Calculated properties

| compound | space group | method | formation energy [eV atom⁻¹] |
|---|---|---|---|
| ordered CdSe0.25Te0.75 | Pmm2 | PBEsol | -0.4 |
| Cu1 P1 Si1 Zr1 | P4/nmm | r2SCAN+rVV10 | -0.8 |
| Na4 Pd1 Pt1 Se4 | Cm | r²SCAN | -1.0 |
| Ba2 La2 O2 S1 Se2 | C2/m | PBEsol | -2.6 |